At the PBEsol level, SnMoNi6 (Pmm2) (1 + 1 superlattice) shows a D(E) averaged from about 0.4 eV below to about 0.4 eV above E_F of 0.835 states/eV per atom.

According to LDA, MoGeSi (I4mm) has a D(E) averaged from about 0.4 eV below to about 0.4 eV above E_F of 0.203 states/eV per atom.

According to RPBE, Fe₂PtNi (P4/mmm) (2/2 superlattice) has a D(E) averaged from about 0.4 eV below to about 0.4 eV above E_F of 0.804 states/eV per atom, a spin polarization around the Fermi energy of -52.46 % and a maximum spin magnetic moment on a single atom of 2.869 μB.

At the RPBE level, stannite Cu2MnSnSe4 (I-42m) shows a D(E) averaged from about 0.4 eV below to about 0.4 eV above E_F of 0.226 states/eV per atom, a spin polarization around the Fermi energy of 11.23 % and a maximum spin magnetic moment on a single atom of 4.058 μB.

According to PBEsol, VTaHf₂Li₄ (Pmm2) (1/1 superlattice) has a D(E) averaged from about 0.4 eV below to about 0.4 eV above E_F of 0.785 states/eV per atom.

At the PBE level, ZrTaCN (R3m) shows a D(E) averaged from about 0.4 eV below to about 0.4 eV above E_F of 0.300 states/eV per atom.

At the LDA level, ZrClF (P6₃/mmc) shows a D(E) averaged from about 0.4 eV below to about 0.4 eV above E_F of 0.828 states/eV per atom.

According to PBE, Ti₂Hf₂CN (I4̄m2) (1/1 superlattice) has a D(E) averaged from about 0.4 eV below to about 0.4 eV above E_F of 0.543 states/eV per atom.